First-principles data

At the r2SCAN level, an In atom (bonded to 5 O; 2.68 Å from the defect) at interstitial H (charge -1; as a hydroxyl; nearest metals Zn at 2.6 Å, In at 2.7 Å, Ga at 2.7 Å, Zn at 2.8 Å and Ga at 2.9 Å) in low-density non-crystalline InGaZnO4 (mass density 4.75 g/cm³) (remark: not checked against measurements; a learned potential made the glass; metals trap two of the electrons, and in HSE06 such forms are almost never as stable as charge +1; includes a lasting rearrangement of the glass; without the cell's charged background, about 0.2 eV higher per unit of positive charge; with the core hole its sign may differ) shows an initial-state In 1s core-level shift (CLS) from the mean In binding energy in the defect-free film of 0.10 eV and an initial-state In 1s core-level binding energy shift relative to the same atom in the defect-free structure of -0.61 eV.